Simulation summary

1. potassium tetrathiophosphate (space group I$\bar{4}$3m): PBEsol hole conductivity effective mass (directional harmonic mean) 1.361 m_0, elastic stiffness coefficient c$_{11}$ 42.50 GPa, elastic stiffness coefficient c$_{12}$ 6.22 GPa, elastic stiffness coefficient c$_{44}$ -4.86 GPa
2. YAlP2 (space group P3m1): vdW-DF2 hole conductivity effective mass (directional harmonic mean) 1.582 m_0
3. Tl$_2$SCl$_4$IBr (space group I4mm): r²SCAN hole conductivity effective mass (directional harmonic mean) 0.779 m_0
4. MgZn$_2$S$_2$Te (space group P3m1): TASK hole conductivity effective mass (directional harmonic mean) 0.348 m_0
5. ZrMo$_2$Se$_8$ (space group P$\bar{3}$m1): optB88-vdW (remark: doubtful: the gap is so narrow that the bands may be inverted) hole conductivity effective mass (directional harmonic mean) 0.504 m_0
6. Ba3O2Se (space group P-3m1): TASK hole conductivity effective mass (directional harmonic mean) 0.932 m_0
7. Ca$_5$MgSe$_6$ (space group Cm): r²SCAN (remark: doubtful) hole conductivity effective mass (directional harmonic mean) 6.216 m_0
8. KLaTi2O6 (space group C2/m): r2SCAN+D3(BJ)-ATM (remark: doubtful) hole conductivity effective mass (directional harmonic mean) 1.466 m_0
9. Bi2CrAlO6 (space group R3): r²SCAN hole conductivity effective mass (directional harmonic mean) 1.920 m_0, highest spin moment of any atom 2.532 Bohr magnetons
10. Si$_3$GeS$_6$Se$_2$ (space group P1): optB88-vdW hole conductivity effective mass (directional harmonic mean) 1.444 m_0
11. HfZr2SiO8 (space group P-42m): r²SCAN (remark: doubtful: two programs disagree under PBEsol) hole conductivity effective mass (directional harmonic mean) 3.014 m_0
12. ZrTeS$_4$ (space group C2/m): LDA hole conductivity effective mass (directional harmonic mean) 0.194 m_0
13. BaSnSeTe (space group Pmm2): r²SCAN (remark: doubtful) hole conductivity effective mass (directional harmonic mean) 0.148 m_0
14. Cs$_3$FCl$_2$ (space group P$\bar{3}$m1): TASK (remark: doubtful) hole conductivity effective mass (directional harmonic mean) 2.857 m_0
15. NaCuSe (space group P63/mmc): r²SCAN hole conductivity effective mass (directional harmonic mean) 0.181 m_0
16. Rb$_3$Bi$_3$Te$_2$SSe$_3$ (space group Cm): r²SCAN (remark: doubtful) hole conductivity effective mass (directional harmonic mean) 0.812 m_0
17. Na$_3$TeO$_4$Cl (space group P$\bar{4}$3m): MVS (remark: doubtful) hole conductivity effective mass (directional harmonic mean) 3.338 m_0
18. Li$_2$TlBiO$_4$ (space group I$\bar{4}$2m): GAM (remark: doubtful: it relaxed to a cell whose proportions differ from the given one's by over 8%) hole conductivity effective mass (directional harmonic mean) 1.830 m_0, arithmetic mean of the Voigt and Reuss shear moduli 14.37 GPa, aggregate Young's modulus Y (VRH) 39.02 GPa, elastic stiffness coefficient c$_{11}$ 118.2 GPa, elastic stiffness coefficient c$_{12}$ 49.84 GPa
19. LuGaO3 (space group Imma): LAK (remark: doubtful) hole conductivity effective mass (directional harmonic mean) 1.343 m_0
20. MgTa2O6 (space group Imm2): r²SCAN hole conductivity effective mass (directional harmonic mean) 1.543 m_0
21. AlB$_3$N$_3$P (space group Cm): r²SCAN (remark: doubtful) hole conductivity effective mass (directional harmonic mean) 0.385 m_0
22. Ca$_3$PbTe$_2$Br$_4$ (space group Pm): rVV10 hole conductivity effective mass (directional harmonic mean) 0.705 m_0, arithmetic mean of the Voigt and Reuss shear moduli 11.64 GPa, aggregate Young's modulus Y (VRH) 29.84 GPa, highest zone-center phonon frequency of the computed cell 209.9 cm⁻¹, mixing energy relative to Pb$_2$TeBr$_2$ and Ca$_2$TeBr$_2$ in the R$\bar{3}$m structure 1.064 meV per atom, ν (Hill average) 0.282
23. ZnIn$_2$PbCl$_6$ (space group R3): WC hole conductivity effective mass (directional harmonic mean) 2.058 m_0
24. Ag3InGa2O6 (space group C2/m): PBEsol (remark: doubtful) hole conductivity effective mass (directional harmonic mean) 0.674 m_0